{"formula": "(1-102)-oriented α-Al2O3 with 12.3 HF/nm² adsorbed on a previously adsorbate-free surface", "case": "removal of one surface atom as AlF3(g), 1.22 nm² cell", "xc": "HSE06//r2SCAN+rVV10", "remark": "not checked against measurements; a rebuilt layer, which a real surface needn't reach; an upper bound", "removal energy (at the easiest site found, with any ligands taken from the surface) [eV]": 2.16}
{"formula": "C", "sg": "Fd-3m", "case": "Se on C's site, net spin 0 μB at charge 0 and 1 μB at charge -1, in a metastable form at charge 0", "xc": "HISS", "remark": "such values missed their lab check", "relaxation energy (charge 0, from the geometry of charge -1) [eV]": 0.44, "Huang Rhys factor (charge 0, from the geometry of charge -1)": 5.5, "effective phonon energy (charge 0, along the 0/-1 configuration coordinate) [meV]": 79, "relaxation energy (charge -1, from the geometry of charge 0) [eV]": 0.25, "Huang Rhys factor (charge -1, from the geometry of charge 0)": 4.2, "effective phonon energy (charge -1, along the 0/-1 configuration coordinate) [meV]": 59}
{"formula": "Hf–N bond cleavage in HfF3-NHHf(OH)3 (a cluster model of an oxidized hafnium nitride surface) by HF in aqueous solution", "case": "3 further explicit waters, etchant at 1 mol/L, a path on which the metal first binds the new group", "xc": "ωB97M-V/SMD//B3LYP-D4", "remark": "this method missed its lab check; the metal has fewer neighbors than in many solids, so may react far more easily than its film; the metal may hold too few waters; ωB97M-V's barriers on metals are below measured ones; forms with a further bridge, which can be much lower, were left out", "gas-phase electronic part of the Gibbs energy barrier at 25 °C [kJ/mol]": 71.4, "continuum solvation part of the Gibbs energy barrier at 25 °C [kJ/mol]": 1.5, "zero-point part of the Gibbs energy barrier at 25 °C [kJ/mol]": -3.3, "thermal enthalpy part of the Gibbs energy barrier at 25 °C [kJ/mol]": -0.7, "entropic (-TΔS) part of the Gibbs energy barrier at 25 °C [kJ/mol]": 1.1}
{"formula": "Mn in place of one Cu atom in the top plane of the Cu(100) surface", "xc": "rev-vdW-DF2", "height of Mn above the clean surface's top atoms [Å]": 0.18, "displacement of Mn from the lattice site [Å]": 0.18, "distance from Mn to the nearest Cu [Å]": 2.58, "Bader charge of Mn [e]": 0.55, "change in the slab's magnetic moment [μB]": 4.4, "largest displacement of a host atom [Å]": 0.03}
{"formula": "(101) face of alpha-cristobalite SiO2 carrying 4.9 hydroxyls per square nanometre as single silanols", "case": "C atom (in C2H6ClO3Si; bonded to 3 H and Si) of the adsorbed product of the step O-SiMe2Cl* + O3 → O-SiMeCl(OOOMe)* (earlier: SiMe2Cl2 binds at O-H and loses Cl as HCl), coverage 0.61 per nm²", "xc": "r2SCAN ΔSCF on r2SCAN+rVV10 geometries", "remark": "its lab check passed, but had no case like this; the product may have lower forms", "core-level C 1s binding energy (from the vacuum level of the adsorbate-free surface, calibrated to one measured line) [eV]": 290.10}
{"formula": "PdSi (palladium monosilicide)", "sg": "Pnma, orthorhombic", "case": "freestanding 0.52-nm-thick (010)-oriented thin film, 3 atomic layers, 300 K, current along [001]", "xc": "RPBE on rescaled r2SCAN geometries", "remark": "not checked against measurements", "ballistic conductance per width [G₀/nm]": 3.55, "ballistic conductance per cross-sectional area [×10¹⁵ S/m²]": 0.526, "ratio to the bulk's ballistic conductance per area": 1.19, "ratio to the bulk's conductivity (at the same constant relaxation time)": 0.819}
{"formula": "Zr substituting for one Co atom at a depth of 0.1 Å in Co/Si-terminated CoSi(100)", "xc": "rev-vdW-DF2", "remark": "this method missed its lab check on pure metals; the clean slab may be magnetic", "substitution energy (Zr taken from solid Zr, Co returned to ferromagnetic solid Co) [eV]": 0.25}
{"formula": "clean (100) surface of TiN", "case": "N atom (in C9H24N3Zr; bonded to 2 C and Zr, and to Ti of the surface; one of 2 alike) of the adsorbed product of the step Zr(NEtMe)4 → Zr(NEtMe)3* + NEtMe*, coverage 0.86 per nm²", "xc": "r2SCAN ΔSCF on r2SCAN+rVV10 geometries", "remark": "its lab check passed, but had no case like this; the product may have lower forms", "initial-state part of the N 1s shift (relative to the substrate's own line) [eV]": 0.82}
{"formula": "gaseous Mo(NCMe)2", "case": "name: bis(acetonitrile)molybdenum", "xc": "binary-encounter-Bethe (BEB) theory on G0W0 levels//ωB97X-D3(BJ)", "remark": "not checked against measurements", "electron-impact ionization rate coefficient (Maxwellian electrons, kT = 2 eV) [m³/s]": 1.1e-15, "electron-impact ionization rate coefficient (Maxwellian electrons, kT = 3 eV) [m³/s]": 6.8e-15, "electron-impact ionization rate coefficient (Maxwellian electrons, kT = 5 eV) [m³/s]": 3.5e-14, "electron-impact ionization rate coefficient (Maxwellian electrons, kT = 10 eV) [m³/s]": 1.6e-13}
{"formula": "reaction Ru(cymene)(chd)* → Ru(cyclo[CH2CHCHCHCHCH])(cymene)* + H* on Ru(10-15) precovered with 5.9 NH per nm²", "case": "1.69 nm² cell, chd: 1,3-cyclohexadiene, cymene: p-cymene", "xc": "harmonic transition-state theory on optB88-vdW//rev-vdW-DF2", "remark": "the same calculation in rev-vdW-DF2 missed its lab check on clean surfaces' barriers; the layer rearranges into a higher form than its reference, and a lower one may exist; the search may have missed a lower arrangement of the layer; may be too fast, as any rise to the separated fragments isn't counted", "log10 of the reaction probability per collision from the gas (300 °C, if the layer doesn't block it)": 0.0}
{"formula": "a-In–Ga–Zn–O with cation ratio In:Ga:Zn = 1:3:6", "case": "O atom (bonded to 2 Ga and 1 Zn; 3.76 Å from the defect) at interstitial H (charge -1; as a hydroxyl; nearest metals Zn at 2.4 Å, In at 2.6 Å, Ga at 2.6 Å, Ga at 2.6 Å and Zn at 2.7 Å)", "xc": "HSE06 on r2SCAN geometries", "remark": "such values missed their lab check; a learned potential made the glass; metals trap two of the electrons, and in HSE06 such forms are almost never as stable as charge +1", "quadrupole coupling C_Q of ¹⁷O [MHz]": 4.28}
{"formula": "a-Ga-Zn-O (cation ratio Ga:Zn = 2:1)", "case": "Ga atom (bonded to 4 O; 2.63 Å from the defect) at interstitial H (charge +1; as a hydroxyl; nearest metals Ga at 2.2 Å, Ga at 2.4 Å, Ga at 2.6 Å, Ga at 3.1 Å and Zn at 3.3 Å)", "xc": "HSE06 on r2SCAN geometries", "remark": "such values missed their lab check; a learned potential made the glass; the sign means little, as η is near 1", "quadrupole coupling C_Q of ⁷¹Ga [MHz]": 23.1}
{"formula": "added helium atom in amorphous TaN", "case": "in one cell, at the highest saddle of the easiest endless path, with nearby atoms N 1.92, Ta 1.93, N 1.94, Ta 2.02, Ta 2.05, N 2.13 Å away", "xc": "DFT-r2SCAN", "remark": "a learned potential made the glass", "imaginary vibrational frequency of He in the fixed host (lowest of three modes) [cm⁻¹]": 265, "vibrational frequency of He in the fixed host (middle of three modes) [cm⁻¹]": 717, "vibrational frequency of He in the fixed host (highest of three modes) [cm⁻¹]": 1003}
{"formula": "a-In-Ga-O (cation ratio In:Ga = 1:5)", "case": "Ga atom (bonded to 4 O; 3.92 Å from the defect) at an O vacancy with one H 3.2 Å away (charge -1; as H on metal; the missing O was bonded to 3 Ga; the metals nearest to the vacant site are Ga at 1.6 Å, In at 1.8 Å, Ga at 2.1 Å, Ga at 3.1 Å and Ga at 3.4 Å)", "xc": "LAK on r2SCAN geometries", "remark": "such values missed their lab check; a learned potential made the glass; metals trap two of the electrons, and in HSE06 such forms are almost never as stable as charge +1", "quadrupole coupling C_Q of ⁷¹Ga [MHz]": 9.3}
{"formula": "polar orthorhombic (Pca21) HfO2 with Mg on 6.25% of the cation sites and compensating vacancies on 3.12% of the O sites", "case": "clamped to the polar phase's (111) plane at 0% biaxial strain, in its own lowest orientation, one quasi-random Hf30Mg2O62 cell", "xc": "DFT-r2SCAN", "remark": "not checked against measurements", "shortest edge of the pseudocubic cell [Å]": 5.040, "middle edge of the pseudocubic cell [Å]": 5.061, "longest edge of the pseudocubic cell [Å]": 5.231}
{"formula": "the gas-phase ligand exchange Ir(hfac)(CO)2 + Zn(C2H5)2 → Ir(C2H5)(CO)2 + Zn(C2H5)(hfac)", "case": "hfac: hexafluoroacetylacetonate", "xc": "PBE0-D3(BJ)//ωB97X-D3(BJ)", "remark": "not checked against measurements", "reaction enthalpy at 298 K [kJ/mol]": 9.0}
{"formula": "RuCp2 adsorbed on hydroxylated MgO(111), with 13.1 bridging OH per nm²", "case": "coverage 1.09 per nm², intact", "xc": "r2SCAN+rVV10", "net Bader charge on the adsorbate [e]": 0.00, "vacuum level shift on adsorption [eV]": 0.11}
{"formula": "NbSi2 (niobium disilicide)", "sg": "P6_222, hexagonal", "case": "Hf diffusion by exchange with a vacancy, on Nb's site, paired with a vacancy of Nb", "xc": "RPBE on r2SCAN geometries", "remark": "not checked against measurements", "solute-vacancy binding energy (positive if they attract) [eV]": 0.12}
{"formula": "hydroxylated hexagonal La2O3(0001) at a coverage of 10.0 OH per nm²", "case": "reaction O-H* + O-Zr(NMe2)3* → (O)2Zr(NMe2)2* + HNMe2 (later ligand exchange; following O-H* + Zr(NMe2)4 → O-Zr(NMe2)3* + HNMe2; the grafted Zr is bonded to one O and two OH of the surface), 1.20 nm² cell", "xc": "RPBE//r2SCAN+rVV10", "remark": "not checked against measurements", "reaction energy (to the separated products) [eV]": -0.95, "reaction energy (to the adsorbed products, before desorption) [eV]": -0.64, "desorption energy of the gaseous product [eV]": -0.30}
{"formula": "reaction Ir(EtCp)(chd)* → Ir(cyclo[C(CH2CH2)CHCHCHCH])(chd)* + H* on Ir(100)", "case": "chd: 1,3-cyclohexadiene", "xc": "RPBE//rev-vdW-DF2", "remark": "an adsorbed state has a lower form, perhaps behind a barrier", "activation barrier from the adsorbed reactant [eV]": 1.13}
{"formula": "3C-silicon carbide", "sg": "F-43m, cubic", "case": "Mo(Si), 3C polytype, charge 0, spin 1, about Td symmetry, nucleus: Mo with 4 C at 2.03 Å, part of the defect and with the most spin", "xc": "r2SCAN on HSE06 geometries", "remark": "transition-metal guests' couplings missed their lab check; the orbital term is left out, and may be large", "isotropic ⁹⁵Mo hyperfine coupling a [MHz]": 49.8, "axial ⁹⁵Mo hyperfine coupling b (A∥ = a + 2b) [MHz]": 0.00}
{"formula": "monoclinic hafnium oxide", "case": "Sn(Hf)–W(Hf) pair, charge -1, spin 1/2, about C1 symmetry, nucleus: O with 2 Hf at 2.01 to 2.09 Å and 1 Sn at 2.09 Å, 3.85 Å from the atom with the most spin", "xc": "DFT-HSE06", "remark": "this charge is never the stable one; may be spin-contaminated", "principal ¹⁷O hyperfine value (smallest in size) [MHz]": 58.4, "principal ¹⁷O hyperfine value (middle in size) [MHz]": 59.6, "principal ¹⁷O hyperfine value (largest in size) [MHz]": 85.7, "core-polarization part of the isotropic ¹⁷O hyperfine coupling [MHz]": -6.20}
{"formula": "a-In-Zn-O (cation ratio In:Zn = 1:3)", "case": "O atom (bonded to 4 Zn; 3.94 Å from the defect) at an O vacancy (charge 0; the missing O was bonded to 3 In and 1 Zn; nearest metals In at 1.8 Å, In at 2.0 Å, Zn at 2.5 Å, In at 2.7 Å and In at 3.5 Å)", "xc": "DFT-r2SCAN", "remark": "not checked against measurements; a learned potential made the glass; it may ionize in a larger cell; with the core hole its sign may differ", "initial-state O 1s binding-energy shift (relative to its element's mean in the defect-free film) [eV]": 0.09, "initial-state O 1s binding-energy shift (relative to the same atom without the defect) [eV]": 0.34}
{"formula": "Al on Si's site near the interface of SiO2 on the polar faces of 4H-SiC", "case": "5.9 Å into the 4H-SiC from interface 1, the Si face, (0001), of 4H-SiC against SiO2, at a site bonded to 4 C", "xc": "DFT-HSE06", "remark": "one site in one model", "net spin moment (charge state 0) [μB]": 1, "length of the Al atom's shortest bond, to C (charge state 0) [Å]": 1.953, "intrinsic atomic orbital (IAO) charge of the Al atom (charge state 0) [e]": 0.79, "largest Hirshfeld spin of one atom, on C (charge state 0) [μB]": 0.31}